Simulation summary

Q: What does DFT-r2SCAN give for InAl2C (P63/mmc) (at 6 GPa)?
A: The volume strain εV is -4.841 %.